When the reaction HfCp(OMe)3 → Hf(C5H5)(OMe)2* + OMe* (HfCp(OMe)3 = (cyclopentadienyl)trimethoxohafnium) at a full inhibitor layer of acetic acid (bound by AcOH → C2H3O2* + ½ H2; 6.7 per nm²) on clean Cu(111) (1.48 nm² periodic slab model) is calculated with r²SCAN+rVV10 (remark: an unconfirmed saddle; the inhibitors move aside, over an unknown barrier), the interatomic distance between the reacting hafnium and oxygen atoms at the transition state is 3.09 Å and the interatomic distance between the reacting oxygen and copper atoms at the transition state is 1.95 Å.